Calculated properties

| formula | space group | method | remark | highest zone-center phonon frequency [cm⁻¹] |
|---|---|---|---|---|
| V<sub>3</sub>GaN | Cmcm, #63 | r2SCAN | without LO-TO splitting | 641 |
| Al<sub>7</sub>C<sub>3</sub>N<sub>3</sub> | P6<sub>3</sub>mc, #186 | r2SCAN | without LO-TO splitting | 862 |
| Y3BiO6 | Cmc21 | r2SCAN | has imaginary modes; without LO-TO splitting | 575 |
| C<sub>16</sub>H<sub>20</sub>CaO<sub>12</sub>P<sub>2</sub> | P-1, #2 | r2SCAN+rVV10 | without LO-TO splitting | 3548 |
| CuTiF<sub>6</sub> | P-1, #2 | r2SCAN | without LO-TO splitting | 649 |
| Cs<sub>6</sub>OCl<sub>4</sub> | R-3c, #167 | r2SCAN+rVV10 | without LO-TO splitting | 230 |
| TlTmS2 | R-3m | r2SCAN+rVV10 | without LO-TO splitting | 285 |
| β-LuBO<sub>3</sub> | - | r2SCAN | without LO-TO splitting | 1248 |
| Ba(NO<sub>3</sub>)Cl | Pnma, #62 | r2SCAN | without LO-TO splitting | 1463 |
| Dy<sub>3</sub>ReO<sub>7</sub> | C222<sub>1</sub>, #20 | r2SCAN | without LO-TO splitting | 810 |
| Tm6Zn23 | Fm-3m | r2SCAN | without LO-TO splitting | 240 |
| MgHg<sub>2</sub>Te<sub>3</sub> | Cc, #9 | r2SCAN+rVV10 | without LO-TO splitting | 259 |
| Nb<sub>5</sub>Pd<sub>4</sub>P<sub>4</sub> | I4/m, #87 | r2SCAN | without LO-TO splitting | 381 |
| La<sub>2</sub>FePtO<sub>6</sub> | P-1, #2 | r2SCAN+U | has imaginary modes; without LO-TO splitting | 644 |
| AgIn3As2Se2 | P-4m2 | r2SCAN+rVV10 | without LO-TO splitting | 228 |
| Ca2CrN3 | P-1 | r2SCAN | without LO-TO splitting | 914 |